r2SCAN+rVV10 with HSE06 band edges gives Li₃PO₄(110)/SnO₂(101) a band offset VBM(Li₃PO₄) − VBM(SnO₂) of -0.0965 eV and a band offset CBM(Li₃PO₄) − CBM(SnO₂) of 5.01 eV.

r2SCAN+rVV10 with HSE06 band edges gives F-43m InAs(110) on Ia-3 Gd2O3(110) (remark: 4f levels left out) a band offset VBM(InAs) − VBM(Gd₂O₃) of 2.28 eV and a band offset CBM(InAs) − CBM(Gd₂O₃) of -2.82 eV.

r2SCAN+rVV10 with HSE06 band edges gives Fd-3m ZnAl2S4(110) on Cmc21 K2S3(100) a band offset VBM(ZnAl₂S₄) − VBM(K₂S₃) of -1.02 eV and a band offset CBM(ZnAl₂S₄) − CBM(K₂S₃) of 0.0232 eV.

r2SCAN+rVV10 with HSE06 band edges predicts that B₆O(101̄1)/BiInO₃(100) has a band offset VBM(B₆O) − VBM(BiInO₃) of 0.902 eV and a band offset CBM(B₆O) − CBM(BiInO₃) of -0.133 eV.

r2SCAN+rVV10 with HSE06 band edges predicts that Fm-3m SrCl2(110) on Fm-3m Mg2Sn(110), fit 4 has a band offset VBM(SrCl₂) − VBM(Mg₂Sn) of -5.56 eV and a band offset CBM(SrCl₂) − CBM(Mg₂Sn) of 1.05 eV.

r2SCAN+rVV10 with HSE06 band edges gives Pnma SrZnO2(001) on Pm-3m KMnF3(111) a band offset VBM(SrZnO₂) − VBM(KMnF₃) of -0.0266 eV and a band offset CBM(SrZnO₂) − CBM(KMnF₃) of -1.25 eV.

r2SCAN+rVV10 with HSE06 band edges predicts that cubic GaN(100)/LaSF(001) has a band offset VBM(GaN) − VBM(LaSF) of 0.123 eV and a band offset CBM(GaN) − CBM(LaSF) of 0.774 eV.

r2SCAN+rVV10 with HSE06 band edges gives tetragonal BaTiO₃(100)/PbBrF(001) a band offset VBM(BaTiO₃) − VBM(PbBrF) of 1.10 eV and a band offset CBM(BaTiO₃) − CBM(PbBrF) of 1.13 eV.